DFT results

| formula | method | result |
|---|---|---|
| insertion of CFI into the H3C–SiCl3 bond | OrbMol (a learned potential, on PBE0 structures) | activation barrier for insertion 45.80 kJ/mol; product energy relative to separated reactants -256.27 kJ/mol; singlet-to-triplet excitation energy of the inserting species 116.46 kJ/mol |
| oxygen on the Ru(0001)-supported Pt monolayer following 1 L O2 exposure at 350 K | the mean of r²SCAN and BEEF-vdW | differential adsorption energy of atomic oxygen at the coverage reached -0.368 eV; average E_ads of O -0.309 eV |
| form II of the (20-23) grain boundary in Ru | r²SCAN (CP2K, on a learned potential's structure) | resistance-area product 0.7124 fΩ m² |
| W Σ13(510) GB with interstitial P (site 1) and substitutional Si (expanded site) | PET-MAD (a learned potential) | average segregation energy per defect -1.81 eV; GB expansion eGB 1.15 Å |
| a-Ti0.50Si0.50/Si interface model 14 with S_Si in plane 2 (site 1, 4 Si in the first shell) | HSE06 with spin–orbit coupling | energy change on segregation from the bulk -2.22 eV; change in electron barrier height (ΔΦB,n) -0.0105 eV |
| oxygen on a monolayer of V on V on Ni(111) at +4.3% strain | PET-MAD (a learned potential) | Ead of O at 1/4 ML coverage -6.26 eV; energy of adsorption of additional oxygen from 1/4 up to 1/2 monolayer coverage -5.27 eV; incremental adsorption energy of O from 1/2 to 1 ML coverage -4.45 eV; perpendicular O vibrational frequency at 1/4 ML 562 cm^-1 |
| insertion of GeH(CH3) into the H3C–SiH3 bond | CCSD(T) at the basis limit | activation barrier for insertion 74.94 kJ/mol; product energy relative to separated reactants -147.58 kJ/mol; singlet-to-triplet excitation energy of the inserting species 122.48 kJ/mol |
| Ga for Ge in plane 5 (site 3, with 1 Ge and 3 Si as neighbours) at a contact of amorphous Ti0.50(Si,Ge)0.50 on Si0.5Ge0.5, sample 13 | DFT (r2SCAN) | ΔV (doped − undoped) -3.49 Å3; remaining energy difference once the dopant is removed 4e-05 eV; abs(ΔV) remaining after removal of the dopant 0.17 Å3 |
| oxygen adsorbed on W(110) after dosing 100 L O2 at 350 K | kinetic Monte Carlo on r²SCAN (VASP) | oxygen surface coverage 0.73 ML |
| Σ17(410) grain boundary in Cu with C in hole 1 and C in hole 2 and C in hole 3 and C for its roomy atom | PET-MAD (a learned potential) | average segregation energy per defect -0.909 eV; γGB -1.25 J/m^2; GB expansion eGB 0.983 Å |
| substitutional B on Si site 8 (7 Ti and 1 Si neighbors) in the film of the amorphous Ti0.50Si0.50/Si contact (sample 1) | DFT (r2SCAN) | ΔV (doped − undoped) -6.39 Å3; remaining energy difference once the dopant is removed 0.00040 eV; abs(ΔV) remaining after removal of the dopant 0.25 Å3 |
| O2 on a Pt(111)-supported Ag monolayer with no preadsorbed species | PET-MAD (a learned potential) | O2 dissociation barrier 0.00 eV; energy change on dissociative chemisorption of O2 -1.96 eV |
| a Σ11(332) grain boundary in Mo with O for its roomy atom and S for its tight atom | PET-MAD (a learned potential) | average segregation energy per defect -1.66 eV; GB expansion eGB 1.35 Å |
| site-to-site hopping of carbon along the Si⁰–Si²⁺–O linkage at the SiO2/Si(001) boundary (model A, entry 38, Si–Si bond of 2.34 Å, Si–O–Si bond angle of 143°) | HSE06 (CP2K, on a learned potential's structure) | ΔEf referenced to the same atom in the Si crystal 0.806 eV; energy change ΔE of the diffusion jump 4.19 eV |
| (20-21) grain boundary in ruthenium with sulfur occupying interstitial position 2 | PET-MAD (a learned potential) | average segregation energy per defect 0.0184 eV; GB expansion eGB 0.588 Å |
| Si hopping along Si⁰-Si³⁺-O at a Si(110)/SiO2 interface, model A (entry 8: Si-Si 2.34 Å, Si-O-Si 134°) | HSE06 (VASP, on relaxed structures) | ΔEf referenced to the same atom in the Si crystal 4.12 eV; energy change ΔE of the diffusion jump -0.682 eV |